compound	space group	case	functional	formation energy per atom [eV atom⁻¹]
ZnSnN2	R3m	-	PET-OMat-S+D3(BJ) (machine-learned potential)	0.0
SbVSe4	P-6m2	spins ferromagnetic	PBE+D3(BJ)	-0.3